Simulation summary

According to r2SCAN+rVV10, wurtzite AlN with Be on 25% of the cation sites and Ti on 25% of the cation sites (stress-free, one quasi-random Al24Be12Ti12N48 cell) has a mean internal parameter u of 0.3946.

According to r2SCAN+rVV10, wurtzite Zn0.67Mg0.33O with substitutional Li on 4.17% of cations, charge-compensated by O vacancies on 2.08% of the O sublattice (stress-free, one quasi-random Zn30Mg16Li2O47 cell) has a mean internal parameter u of 0.3861.